First-principles data

r2SCAN+rVV10 gives LaGaTe2 in P21/m a rms displacement along one axis at 0 K (La) of 0.037 Å, a rms displacement along one axis at 0 K (Ga) of 0.057 Å and a rms displacement along one axis at 0 K (Te) of 0.039 Å.
r2SCAN predicts that Y2(SeO3)3 (yttrium(III) selenite) in P-1, #2 has a highest polar longitudinal frequency of 926 cm-1.
r2SCAN predicts that bromapatite (Ca5(PO4)3Br) has a vibrational free energy (50 K) of 79 meV/atom, a vibrational free energy (100 K) of 77 meV/atom, a vibrational free energy (200 K) of 68 meV/atom, a vibrational free energy (298 K) of 51 meV/atom, a vibrational free energy (600 K) of -34 meV/atom and a vibrational free energy (1000 K) of -199 meV/atom.
r2SCAN gives K2LaTa5O15 in P4/mbm, #127 (remark: has imaginary modes) a most imaginary phonon frequency of -67 cm-1 and a highest phonon frequency of 976 cm-1.
r2SCAN + spin-orbit coupling predicts that holes in the valence band of BaSrCaWO6 in P-1, #2 (remark: The holes are so heavy that they may hop rather than move in bands, which the calculation assumes) has a Seebeck coefficient at 900 K (doping 1e+18 per cm³) of 899 μV/K, a Seebeck coefficient at 900 K (doping 1e+19 per cm³) of 701 μV/K, a Seebeck coefficient at 900 K (doping 1e+20 per cm³) of 502 μV/K and a Seebeck coefficient at 900 K (doping 1e+21 per cm³) of 304 μV/K.
r2SCAN predicts that CuAl2Cr3S8 in R3m (at 300 K) has a frequency below which heat is carried in 100 nm grains (50%) of 75 cm-1 and a frequency below which heat is carried in 100 nm grains (90%) of 185 cm-1.
r2SCAN gives HfZrTiPd4As4 in Pm (at 300 K) a median free path (heat carriers) of 51 nm, a median speed (heat carriers) of 2.3 km/s and a median lifetime (heat carriers) of 18 ps.
r2SCAN+U gives SrZnMn(PO4)2 in P-1 (at 300 K) a cubic forces at classical thermal displacements percent of harmonic of 14, a four phonon percent of heat carrying phonons scattering of 8 and a tunnelling percent of conductivity of 17.
r2SCAN+U predicts that Cs4CaNi3F12 in R-3m, #166 has an energy of formation of -2.92 eV per atom.
r2SCAN+rVV10 gives BaSb in P-62m, #189 a vibrational free energy (50 K) of 14 meV/atom, a vibrational free energy (100 K) of 6 meV/atom, a vibrational free energy (200 K) of -28 meV/atom, a vibrational free energy (298 K) of -73 meV/atom, a vibrational free energy (600 K) of -256 meV/atom and a vibrational free energy (1000 K) of -558 meV/atom.
PBEsol gives GdIr3B2 in P6/mmm, #191 a resistivity at 300 K (a) of 76 μΩ cm and a resistivity at 300 K (c) of 22 μΩ cm.
r2SCAN + spin-orbit coupling gives electrons in the conduction band of AgInSnS4 in Imma, #74 (remark: The undoped crystal's own electrons and holes change the coefficient by 10 μV/K or more up to 10¹⁸ per cm³ at 900 K, and the second set's often at heavier doping and lower temperature too. Those values hang on the gap, and on giving electrons and holes the same relaxation time. r2SCAN usually makes a gap too narrow. HSE06 gives these bands a gap of 1.45 eV) a Seebeck coefficient at 300 K (doping 1e+18 per cm³) of -272 μV/K, a Seebeck coefficient at 300 K (doping 1e+19 per cm³) of -109 μV/K and a Seebeck coefficient at 300 K (doping 1e+20 per cm³) of -47 μV/K.